Simulation summary

Crystal	System	Functional	Remark	Result
scandium-doped ZrO2, monoclinic P21/c polymorph, 6.25% cation-site substitution, 1.56% of O sites vacant as compensation	epitaxially strained to the (001) plane of the polar phase at +1% biaxial strain, in its own lowest-energy orientation, single Zr30Sc2O63 SQS	r²SCAN+rVV10	-	mean Bader charge of Sc 2.12 e; mean Bader charge of Zr 2.68 e; mean Bader charge of O -1.34 e
antipolar orthorhombic (Pbca) HfO2 with Sc on 3.12% of the cation sites and F on 1.56% of the anion sites	stress-free, one quasi-random Hf31ScO63F cell	r²SCAN+rVV10	-	mean Bader charge of Sc 2.14 e; mean Bader charge of Hf 2.73 e; mean Bader charge of O -1.36 e; mean Bader charge of F -0.82 e
layered hexagonal (held flat) GaN with Sc on 50% of the cation sites, with the dopants filling adjacent basal planes in turn	stress-free, Ga24Sc24N48 cell	r²SCAN+rVV10	-	mean Bader charge of Sc 1.89 e; mean Bader charge of Ga 1.65 e; mean Bader charge of N -1.77 e
P42/nmc tetragonal HfO2, Sc on 18.8% of cation sites, compensating O vacancies on 4.69% of O sites	relaxed lattice parameters and positions (zero stress), one Hf26Sc6O61 SQS, no configurational averaging	r²SCAN+rVV10	the tetragonal cell is distorted, and is tetragonal only on average; nearer to cubic than to tetragonal	mean Bader charge of Sc 2.12 e; mean Bader charge of Hf 2.73 e; mean Bader charge of O -1.37 e